According to optB86b-vdW+SOC, hexagonal Ti2CoAl3 (space group P63/mmc) has a magnetization M of 0.3 μ_B/atom.